Calculated properties

Compound & Space group & Method & Average net Bader charge per Au atom [e] \\
\hline
gold & #166 & r²SCAN & 0.00 \\